First-principles data

Ni2Pt3 (space group P-1, triclinic), aluminum interstitial by r2SCAN (remark: with one Ni atom pushed out of its site) -> voltage for one added Al atom -0.13 V, volume that one added Al atom takes up 17.3 Å³
zinc-blende CdS (space group F-43m), interstitial Al by r2SCAN -> voltage for one added Al atom -1.02 V
hexagonal Pd2Ge (space group P-62m), interstitial Al by r2SCAN -> voltage for one added Al atom 0.12 V, volume that one added Al atom takes up 19.2 Å³, change of the cell's net moment with one Al atom added 0.00 μB